Computed values

Compound & Symmetry & Case & Functional & Remark & Result & experimental value \\
\hline
CdZnS2 & P6_3mc & - & HSE06 & - & computed minimum direct band gap 2.411 eV & - \\
MoSi3C4 & P3m1 & neutral C vacancy (site 1 of 4), 32-atom cell & GFN1-xTB (tight binding) & - & N(E) within ~0.4 eV of EF 0.390 states/eV per atom & - \\
Cd3ZnS2Se2(010) slab & Cm & 8.4 Å film & PBE & - & electron affinity 4.3 eV & - \\
alpha-Ga2O3 & R-3c & (0001) surface, 6.7 Å film & HSE06@PBE & - & computed band gap 4.9 eV & bulk Ga2O3 (α, corundum, R-3c): band gap 5.1 eV \\
chalcopyrite ZnSnP2(110) slab & I-42d & 4.0 Å film & PBE & - & electron affinity 4.1 eV & ZnSnP2 (chalcopyrite, I-42d): electron affinity 4.25 eV \\
Cd2MgZnSn4O12 & R3 & - & PBE & - & ΔHf -1.6 eV/atom & - \\
CuBiOTe & P4/nmm & Ni at the Cu position (Ni_{Cu}), 1 in 8 & PBE & - & lattice constant a 4.042 Å; lattice constant c 9.801 Å; average nearest-neighbor distance at the 8-coordinate dopant site 2.726 Å; ΔV_atom/V_atom -0.218 % & - \\
AgCuNiSn & - & (110)-cut slab, about 9 Å thick, with Au for the outermost Sn & PBEsol & - & work function φ 4.7 eV & - \\
Zn5S2Se2Te(100) slab & Imm2 & 8.0 Å film & r2SCAN & - & VBM depth below vacuum 5.5 eV & - \\
Ga3PAs2(10-10) slab & P6_3mc & 6.8 Å film & PBEsol & - & computed minimum direct band gap 1.052 eV & - \\
SiGe(11-20) slab & R-3m & 7.9 Å film, hydrogen-capped & LDA & doubtful: it includes the strain energy of another functional's geometry & E_surf with the bulk solid and H2 molecules as reference states 0.186 J/m^2 & - \\
ScCu2N2Cl(11-20) slab & P-6m2 & 7.9 Å film & r2SCAN & - & mean nearest-neighbour distance 2.023 Å; distance between the top and bottom atomic planes of the slab 7.678 Å; closest atom–atom distance 1.901 Å & - \\